DFT results

Q: What does HSE06 + SOC give for holes in Ag2BiO3 in #34?
A: The Seebeck coefficient at 600 K (doping 1e+18 per cm³) is 604 μV/K, the Seebeck coefficient at 600 K (doping 1e+19 per cm³) is 407 μV/K, the Seebeck coefficient at 600 K (doping 1e+20 per cm³) is 218 μV/K and the Seebeck coefficient at 600 K (doping 1e+21 per cm³) is 84 μV/K.

Task: estimate the r2SCAN + SOC result for electrons in La3ONS2 in #12.
Answer: Seebeck coefficient at 600 K (doping 1e+18 per cm³) -642 μV/K, Seebeck coefficient at 600 K (doping 1e+19 per cm³) -445 μV/K, Seebeck coefficient at 600 K (doping 1e+20 per cm³) -254 μV/K and Seebeck coefficient at 600 K (doping 1e+21 per cm³) -100 μV/K

Q: What does HSE06 + SOC give for electrons in Ba2LaAg5Se6 in #12?
A: The Seebeck coefficient at 600 K (doping 1e+18 per cm³) is -561 μV/K, the Seebeck coefficient at 600 K (doping 1e+19 per cm³) is -363 μV/K, the Seebeck coefficient at 600 K (doping 1e+20 per cm³) is -170 μV/K and the Seebeck coefficient at 600 K (doping 1e+21 per cm³) is -41 μV/K.

Q: What does r2SCAN + SOC give for electrons in Cu2HgSiTe3Se in Cm (remark: The undoped crystal's own electrons and holes change the coefficient by 10 μV/K or more up to 10¹⁸ per cm³ at 300 K, up to 10¹⁹ at 600 K and up to 10¹⁹ at 900 K, and the second set's often at heavier doping and lower temperature too. Those values hang on the gap, and on giving electrons and holes the same relaxation time. r2SCAN usually makes a gap too narrow. HSE06 gives these bands a gap of 0.59 eV)?
A: The Seebeck coefficient at 600 K (doping 1e+18 per cm³) is -77 μV/K, the Seebeck coefficient at 600 K (doping 1e+19 per cm³) is -143 μV/K and the Seebeck coefficient at 600 K (doping 1e+20 per cm³) is -84 μV/K.

Q: What does r2SCAN + SOC give for electrons in ZnPdPt2O6 in #65 (remark: The undoped crystal's own electrons and holes change the coefficient by 10 μV/K or more up to 10¹⁹ per cm³ at 900 K, and the second set's often at heavier doping and lower temperature too. Those values, of which some even have their sign reversed, hang on the gap, and on giving electrons and holes the same relaxation time. r2SCAN usually makes a gap too narrow. HSE06 gives these bands a gap of 2.18 eV)?
A: The Seebeck coefficient at 600 K (doping 1e+18 per cm³) is -772 μV/K, the Seebeck coefficient at 600 K (doping 1e+19 per cm³) is -580 μV/K, the Seebeck coefficient at 600 K (doping 1e+20 per cm³) is -382 μV/K and the Seebeck coefficient at 600 K (doping 1e+21 per cm³) is -192 μV/K.

Task: estimate the HSE06 + SOC result for electrons in MgPdPt2O6 in #65.
Answer: Seebeck coefficient at 600 K (doping 1e+18 per cm³) -743 μV/K, Seebeck coefficient at 600 K (doping 1e+19 per cm³) -545 μV/K, Seebeck coefficient at 600 K (doping 1e+20 per cm³) -350 μV/K and Seebeck coefficient at 600 K (doping 1e+21 per cm³) -179 μV/K

Task: estimate the r2SCAN + SOC result for electrons in silver bismuth sulphide (AgBiS2) in #166 (remark: The undoped crystal's own electrons and holes change the coefficient by 10 μV/K or more up to 10¹⁹ per cm³ at 600 K and up to 10²⁰ at 900 K, and the second set's often at heavier doping and lower temperature too. Those values, of which some even have their sign reversed, hang on the gap, and on giving electrons and holes the same relaxation time. r2SCAN usually makes a gap too narrow. HSE06 gives these bands a gap of 0.67 eV).
Answer: Seebeck coefficient at 600 K (doping 1e+18 per cm³) 4 μV/K, Seebeck coefficient at 600 K (doping 1e+19 per cm³) -278 μV/K, Seebeck coefficient at 600 K (doping 1e+20 per cm³) -147 μV/K and Seebeck coefficient at 600 K (doping 1e+21 per cm³) -63 μV/K

Q: What does HSE06 + SOC give for holes in ordered InAs0.75P0.25 in #215?
A: The Seebeck coefficient at 600 K (doping 1e+18 per cm³) is 549 μV/K, the Seebeck coefficient at 600 K (doping 1e+19 per cm³) is 360 μV/K, the Seebeck coefficient at 600 K (doping 1e+20 per cm³) is 184 μV/K and the Seebeck coefficient at 600 K (doping 1e+21 per cm³) is 75 μV/K.

Task: estimate the HSE06 + SOC result for holes in AgScV2O7 in #5.
Answer: Seebeck coefficient at 600 K (doping 1e+18 per cm³) 715 μV/K, Seebeck coefficient at 600 K (doping 1e+19 per cm³) 517 μV/K, Seebeck coefficient at 600 K (doping 1e+20 per cm³) 320 μV/K and Seebeck coefficient at 600 K (doping 1e+21 per cm³) 134 μV/K

Q: What does r2SCAN + SOC give for electrons in La2BiInO7 in #74?
A: The Seebeck coefficient at 600 K (doping 1e+18 per cm³) is -482 μV/K, the Seebeck coefficient at 600 K (doping 1e+19 per cm³) is -287 μV/K and the Seebeck coefficient at 600 K (doping 1e+20 per cm³) is -119 μV/K.

Q: What does r2SCAN + SOC give for electrons in BaHfOS2 in #123?
A: The Seebeck coefficient at 600 K (doping 1e+18 per cm³) is -486 μV/K, the Seebeck coefficient at 600 K (doping 1e+19 per cm³) is -291 μV/K and the Seebeck coefficient at 600 K (doping 1e+20 per cm³) is -121 μV/K.

Task: estimate the HSE06 + SOC result for holes in Ba3Y2WO9 in #164.
Answer: Seebeck coefficient at 600 K (doping 1e+18 per cm³) 772 μV/K, Seebeck coefficient at 600 K (doping 1e+19 per cm³) 574 μV/K, Seebeck coefficient at 600 K (doping 1e+20 per cm³) 379 μV/K and Seebeck coefficient at 600 K (doping 1e+21 per cm³) 206 μV/K

Q: What does r2SCAN + SOC give for electrons in CuInSeS in #9 (remark: The undoped crystal's own electrons and holes change the coefficient by 10 μV/K or more up to 10¹⁸ per cm³ at 600 K and up to 10¹⁹ at 900 K, and the second set's often at heavier doping and lower temperature too. Those values hang on the gap, and on giving electrons and holes the same relaxation time. r2SCAN usually makes a gap too narrow. HSE06 gives these bands a gap of 1.00 eV)?
A: The Seebeck coefficient at 600 K (doping 1e+18 per cm³) is -165 μV/K and the Seebeck coefficient at 600 K (doping 1e+19 per cm³) is -114 μV/K.

Task: estimate the r2SCAN + SOC result for holes in AgCd2AlO4 in #121 (remark: The undoped crystal's own electrons and holes change the coefficient by 10 μV/K or more up to 10¹⁸ per cm³ at 300 K, up to 10²⁰ at 600 K and up to 10²⁰ at 900 K, and the second set's often at heavier doping and lower temperature too. Those values, of which some even have their sign reversed, hang on the gap, and on giving electrons and holes the same relaxation time. r2SCAN usually makes a gap too narrow. HSE06 gives these bands a gap of 1.34 eV).
Answer: Seebeck coefficient at 600 K (doping 1e+18 per cm³) -152 μV/K, Seebeck coefficient at 600 K (doping 1e+19 per cm³) -77 μV/K, Seebeck coefficient at 600 K (doping 1e+20 per cm³) 342 μV/K and Seebeck coefficient at 600 K (doping 1e+21 per cm³) 206 μV/K

Q: What does HSE06 + SOC give for holes in BaSr2(AsO4)2 in #166 (remark: The holes are so heavy that they may hop rather than move in bands, which the calculation assumes)?
A: The Seebeck coefficient at 600 K (doping 1e+18 per cm³) is 853 μV/K, the Seebeck coefficient at 600 K (doping 1e+19 per cm³) is 655 μV/K, the Seebeck coefficient at 600 K (doping 1e+20 per cm³) is 457 μV/K and the Seebeck coefficient at 600 K (doping 1e+21 per cm³) is 261 μV/K.

Task: estimate the r2SCAN + SOC result for electrons in Ag5(PO4)Se in #129 (remark: The undoped crystal's own electrons and holes change the coefficient by 10 μV/K or more up to 10¹⁸ per cm³ at 600 K and up to 10¹⁹ at 900 K, and the second set's often at heavier doping and lower temperature too. Those values hang on the gap, and on giving electrons and holes the same relaxation time. r2SCAN usually makes a gap too narrow. HSE06 gives these bands a gap of 1.34 eV).
Answer: Seebeck coefficient at 600 K (doping 1e+18 per cm³) -417 μV/K, Seebeck coefficient at 600 K (doping 1e+19 per cm³) -239 μV/K and Seebeck coefficient at 600 K (doping 1e+20 per cm³) -91 μV/K

Q: What does r2SCAN + SOC give for electrons in AgIn3P2Te2 in #115 (remark: The undoped crystal's own electrons and holes change the coefficient by 10 μV/K or more up to 10¹⁸ per cm³ at 600 K and up to 10¹⁹ at 900 K, and the second set's often at heavier doping and lower temperature too. Those values hang on the gap, and on giving electrons and holes the same relaxation time. r2SCAN usually makes a gap too narrow. HSE06 gives these bands a gap of 0.60 eV)?
A: The Seebeck coefficient at 600 K (doping 1e+18 per cm³) is -187 μV/K and the Seebeck coefficient at 600 K (doping 1e+19 per cm³) is -100 μV/K.

Task: estimate the r2SCAN + SOC result for holes in Cd2Ge2AsP3 in #5 (remark: The undoped crystal's own electrons and holes change the coefficient by 10 μV/K or more up to 10¹⁸ per cm³ at 900 K, and the second set's often at heavier doping and lower temperature too. Those values hang on the gap, and on giving electrons and holes the same relaxation time. r2SCAN usually makes a gap too narrow. HSE06 gives these bands a gap of 1.34 eV).
Answer: Seebeck coefficient at 600 K (doping 1e+18 per cm³) 542 μV/K, Seebeck coefficient at 600 K (doping 1e+19 per cm³) 351 μV/K, Seebeck coefficient at 600 K (doping 1e+20 per cm³) 196 μV/K and Seebeck coefficient at 600 K (doping 1e+21 per cm³) 91 μV/K

Q: What does HSE06 + SOC give for electrons in SrSnSiS4 in #11?
A: The Seebeck coefficient at 600 K (doping 1e+18 per cm³) is -644 μV/K, the Seebeck coefficient at 600 K (doping 1e+19 per cm³) is -446 μV/K, the Seebeck coefficient at 600 K (doping 1e+20 per cm³) is -247 μV/K and the Seebeck coefficient at 600 K (doping 1e+21 per cm³) is -58 μV/K.

Task: estimate the HSE06 + SOC result for electrons in Y2AgP2O in C2/m.
Answer: Seebeck coefficient at 600 K (doping 1e+18 per cm³) -125 μV/K, Seebeck coefficient at 600 K (doping 1e+19 per cm³) -314 μV/K, Seebeck coefficient at 600 K (doping 1e+20 per cm³) -153 μV/K and Seebeck coefficient at 600 K (doping 1e+21 per cm³) -32 μV/K

Task: estimate the HSE06 + SOC result for electrons in TaCoSi in Pnma.
Answer: Seebeck coefficient at 600 K (doping 1e+18 per cm³) 5 μV/K, Seebeck coefficient at 600 K (doping 1e+19 per cm³) 5 μV/K, Seebeck coefficient at 600 K (doping 1e+20 per cm³) 3 μV/K and Seebeck coefficient at 600 K (doping 1e+21 per cm³) -19 μV/K

Q: What does r2SCAN + SOC give for electrons in BiInSe3 in #160 (remark: The undoped crystal's own electrons and holes change the coefficient by 10 μV/K or more up to 10¹⁸ per cm³ at 600 K and up to 10¹⁹ at 900 K, and the second set's often at heavier doping and lower temperature too. Those values hang on the gap, and on giving electrons and holes the same relaxation time. r2SCAN usually makes a gap too narrow. HSE06 gives these bands a gap of 0.64 eV)?
A: The Seebeck coefficient at 600 K (doping 1e+18 per cm³) is -428 μV/K, the Seebeck coefficient at 600 K (doping 1e+19 per cm³) is -263 μV/K, the Seebeck coefficient at 600 K (doping 1e+20 per cm³) is -138 μV/K and the Seebeck coefficient at 600 K (doping 1e+21 per cm³) is -77 μV/K.

Q: What does r2SCAN + SOC give for electrons in ScSe2 in #12 (remark: The undoped crystal's own electrons and holes change the coefficient by 10 μV/K or more up to 10¹⁹ per cm³ at 600 K and up to 10¹⁹ at 900 K, and the second set's often at heavier doping and lower temperature too. Those values hang on the gap, and on giving electrons and holes the same relaxation time. r2SCAN usually makes a gap too narrow. HSE06 gives these bands a gap of 0.87 eV)?
A: The Seebeck coefficient at 600 K (doping 1e+18 per cm³) is -149 μV/K, the Seebeck coefficient at 600 K (doping 1e+19 per cm³) is -359 μV/K, the Seebeck coefficient at 600 K (doping 1e+20 per cm³) is -193 μV/K and the Seebeck coefficient at 600 K (doping 1e+21 per cm³) is -62 μV/K.

Task: estimate the r2SCAN + SOC result for electrons in Ca2Bi2O2S3 in #12.
Answer: Seebeck coefficient at 600 K (doping 1e+18 per cm³) -673 μV/K, Seebeck coefficient at 600 K (doping 1e+19 per cm³) -475 μV/K, Seebeck coefficient at 600 K (doping 1e+20 per cm³) -276 μV/K and Seebeck coefficient at 600 K (doping 1e+21 per cm³) -78 μV/K